Computed values

| Formula | Symmetry | System | Theory | Result | observed |
|---|---|---|---|---|---|
| HfRu8Si7 | Pm-3m | - | DFT (r2SCAN) | magnetic moment per atom 0.00 μ_B/atom | - |
| Li2CdSiS4 | Pmn21 | - | DFT (r2SCAN) | volume per atom 20.6 Å^3/atom | - |
| K3Bi3SnS8 | R-3m | - | r2SCAN+rVV10 | ρ 4.45 g cm⁻³; energy above the convex hull of competing phases 12 meV atom⁻¹; E_coh 3.42 eV/atom | - |
| Sr3PtSn2O9 | P21/c | - | DFT (r2SCAN) | theoretical electronic band gap 1.63 eV | - |
| CrO3 | Ama2 | P on the Cr site (P_Cr) | the study of a defect (r2SCAN+rVV10, along one configuration coordinate) | defect Huang-Rhys factor S 9.6 | - |
| Li2O | P-31m | - | hybrid DFT (HSE06) | theoretical electronic band gap 4.91 eV | Li2O (Fm-3m): band gap 8.0 eV (single crystal) |
| IrPtAlSi3 | R3m | (01-15) surface | DFT (r2SCAN) | surface formation energy 1.41 J/m^2 | - |
| Ca7Cd4Sb4Te5 | P-3m1 | neutral vacant Te site (Va_Te) | r2SCAN+rVV10 | change in total cell magnetization due to one vacancy 0.00 μ_B | - |
| Lu2Ti2O5Se2 | Cmmm | - | DFT (r2SCAN) | magnetic moment per atom 0.00 μ_B/atom | - |
| Co4B6O13 | I-43m | ion: Cu, by: interstitial, directions: 1 | a search for hops corrected in HSE06 (with a learned potential, which alone relaxed some or all structures) | HSE06 diffusion barrier for interstitial copper along the most favourable path 1.90 eV | - |
| CaPbV2O8 | C2/m | - | r2SCAN+U | volume per atom 14.8 Å^3/atom | - |
| PbHg2Sc3Hf3N5 | P3m1 | - | DFT (PBEsol) | ρ 10.80 g cm⁻³; energy above the convex hull of competing phases 60 meV atom⁻¹; density of states at the Fermi level 0.36 per eV per atom | - |
| LaAsN2 | P21/c | - | DFT (r2SCAN) | formation energy from the elements -0.82 eV/atom | - |
| Ca2ZnSb2 | I-42d | - | r2SCAN+rVV10 | volume per atom 27.7 Å^3/atom | - |
| ZrRh2Bi(213) slab | I4/mmm | - | DFT (PBEsol) | surface formation energy 1.25 J/m^2 | - |
| LiAg4F5 | I4 | - | hybrid DFT (HSE06) | theoretical electronic band gap 1.67 eV | - |